Simulation summary

With DFT-r2SCAN, we obtain for monoclinic InY₃N₄ (space group #10) a cell volume per atom of 15 Å3/atom. With PBEsol, at 300 K with vibrations, we obtain for Co2Pt8Be7Ga3 (space group Pmmm) an atomic volume at room temperature with phonon contributions (PBEsol) of 11.91 Å3/atom. With r2SCAN+U+rVV10, we obtain for GaGeF7 (space group P21/c) (no spin) an E_form of -2.7 eV per atom. Calculations on V2Pd7Te2 (space group Amm2) with DFT-PBEsol yield a calculated density of 9.82 g/cm^3, an energy above the convex hull of competing phases of 66 meV atom⁻¹ and a N(EF) of 0.79 per eV per atom. With DFT-r2SCAN, we obtain for the (100) surface of cubic Fe₄Mn₃V₃Si₂C₂ (space group #216) a surface formation energy of 2.8 J/m². With r2SCAN+rVV10, we obtain for LaThC (space group P4/nmm) an E_form of -0.3 eV per atom. With DFT-r2SCAN, we obtain for monoclinic MnY₄N₅ (space group #12) an E_form of -1.7 eV per atom. Calculations on monoclinic CuS₂ (copper disulphide) (space group #10) with r2SCAN+rVV10 yield a calculated density of 4.27 g/cm^3, a cohesion energy of 3.61 eV per atom and a N(EF) of 0.419 per eV per atom. Experimentally, CuS2 (pyrite type, Pa-3) has a density of 4.24 g/cm³. Calculations on monoclinic Yb₂LaN₃ (space group #11) with DFT-r2SCAN yield a calculated density of 9.56 g/cm^3, an energy above the convex hull of competing phases of 77 meV atom⁻¹, a cohesion energy of 5.20 eV per atom and a N(EF) of 0.27 per eV per atom. Calculations on Na3Os5Pb2 (space group P21/m) with DFT-r2SCAN yield a cell volume per atom of 21 Å3/atom. Calculations on rhombohedral Fe₂Se₃ (ferric selenide) (space group #167) (transition: Néel) with r2SCAN fit to orders, Monte Carlo yield a T_N (fit to magnetic configurations) of 1059 K. Calculations on orthorhombic Re₄TaC₅ (space group #38) with DFT-r2SCAN yield a total magnetic moment per atom of 0.0 μB per atom. Calculations on monoclinic Pt₃Y₂Si (space group #14) with DFT-r2SCAN yield an E_form of -1.3 eV per atom. With DFT-r2SCAN, we obtain for InWO3 (space group Pmc21) an E_form of -1.8 eV per atom. Calculations on orthorhombic RuCrSbO₇ (space group #63) with r2SCAN+U+rVV10 yield a total magnetic moment per atom of 0.0 μB per atom. Calculations on cubic GaFe₆Ge (space group #225) with DFT-r2SCAN yield a computed band gap of 0.0 eV.